With PET-OMat-S (machine-learned potential), we obtain for In2Mn3Ti6Tl (Cmmm) (remark: without LO-TO splitting) a top optical phonon of 293 cm⁻¹.
Calculations on Al3FeMn2 (P4/mmm) (sheared by +6.75% between the [001] and [110] axes) with v2-sregTM yield a computed band gap of 0.00 eV.
With SCAN+rVV10, we obtain for AuBeLiZr (F-43m) an energy of formation of -0.48 eV per atom.
Calculations on Pd7Tl (I4/mmm) with PBEsol yield an elastic constant C33 of 215.0 GPa, an elastic constant C44 of 72.40 GPa, a Poisson's ratio (Hill average) of 0.383, a longitudinal speed of sound in a polycrystal of 4.369 km/s, a transverse speed of sound in a polycrystal of 1.899 km/s and an elastic Debye temperature of 257.3 K.